First-principles data

| Formula | Space group | System | Functional | Density of electronic states g(E) within roughly 0.4 eV on either side of the Fermi level [states/eV per atom] |
|---|---|---|---|---|
| CaCu$_{4}$In$_{8}$ | C2/m | neutral antisite calcium on the indium sublattice (10-fold site), 26-atom cell | r²SCAN+SOC | 0.307 |
| Mo5B2P | Fmmm | C substituting for B, 1 in 8 | DFT-HSE06 | 0.513 |
| Zr$_{2}$TiIn | P4/mmm | neutral titanium-site vacancy, 32-atom cell | DFT-r2SCAN | 1.070 |
| CaIrGaAl | R3m | neutral gallium-site vacancy, 52-atom cell | DFT-HSE06 | 0.335 |
| Pd$_{2}$Al | Pnma | platinum at the palladium position (site 2 of 2), 1 in 16 | vdW-DF3-opt2 | 0.357 |
| Ba3PbSn2O9 | P-3m1 | neutral Sn vacancy, 30-atom cell | DFT-PBEsol | 0.763 |
| Hf$_{3}$NbAl$_{2}$C$_{2}$ | P3m1 | neutral native carbon interstitial, 32-atom cell | HISS | 0.281 |
| YRhPtSi$_{2}$ | I-4m2 | neutral oxygen in an interstitial position, 25-atom cell | DFT-PBEsol | 0.479 |